r2SCAN+rVV10 run on OH-terminated amorphous HfO₂ (6.7 OH nm⁻²), C atom (bonded to 2 N, and to Hf of the surface) of intact adsorbed 1,3-dimethylimidazol-2-ylidene, coverage = 0.84/nm2 (remark: one small patch, and a learned potential made the glass) finished: C-N bond distance = 1.36 Å, C(adsorbate)-Hf(surface) bond distance = 2.48 Å, z coordinate relative to the highest non-hydrogen atom of the slab without adsorbate = -1.0 Å
PBEsol at r2SCAN's lattice run on β-silicon nitride (P6₃/m), Ge-C pair (GeSi–CN), C1 geometry, q = +1 finished: carbon–nitrogen bond distance in the defect center = 1.624 Å
r2SCAN run on AlN (aluminum nitride), interstitial C (Cᵢ), charge state +2, C_3v symmetry finished: carbon–nitrogen bond distance in the defect center = 1.186 Å, net μ_spin = 0 μB
r2SCAN+rVV10 run on α-quartz SiO₂(0001) surface at a geminal hydroxyl coverage of 9.7 nm⁻², C atom (in C12H31N4W; bonded to N and 3 C; one of 2 alike) of reacted W(NtBu)2(NMe2)2 (turned into C12H31N4W (with H from the slab, on O)), coverage = 0.70/nm2 (remark: other products may be lower) finished: C-N bond distance = 1.43 Å, smallest bonded C–C distance = 1.53 Å, longest C-C bond distance = 1.54 Å, z coordinate relative to the highest non-hydrogen atom of the slab without adsorbate = 5.1 Å